Calculated properties

[transition-state theory on rev-vdW-DF2//r²SCAN+rVV10 (no better than guessing on published processes)] bare Ru(0001) versus amorphous TiO2 with 4.1 OH per nm², initial uptake of (1-ethyl-1,4-cyclohexadiene)(ethylbenzene)ruthenium with no inhibitor, precursor at 10 Pa (remark: this method missed its lab check on sticking probabilities; first steps on ideal surfaces, not a film's selectivity; one patch of a glass that a learned potential made; the limits are for a further step that takes 1 s or no time; this approach missed its lab check on selectivity; uptake on Ru(0001) may be too high; uptake on TiO2 is rough): lower bound on log10(r_uptake on Ru(0001) / r_uptake on TiO2) at 150 °C = 2.9, lower bound on log10(r_uptake on Ru(0001) / r_uptake on TiO2) at 250 °C = 3.6, lower bound on log10(r_uptake on Ru(0001) / r_uptake on TiO2) at 350 °C = 4.1, upper bound on log10 of the uptake-rate ratio, Ru(0001) to TiO2, at 150 °C = 6.1, upper bound on log10 of the uptake-rate ratio, Ru(0001) to TiO2, at 250 °C = 8.7, upper bound on log10 of the uptake-rate ratio, Ru(0001) to TiO2, at 350 °C = 8.4